{"formula": "Sr2TaN3", "sg": "Cmc21", "case": "electrons", "xc": "r2SCAN + spin-orbit coupling", "maximum PF/τ at 300 K with a Seebeck coefficient of at least 100 μV/K in magnitude [×10¹⁰ W/(m K² s)]": 3.0, "maximum PF/τ at 600 K with a Seebeck coefficient of at least 100 μV/K in magnitude [×10¹⁰ W/(m K² s)]": 13}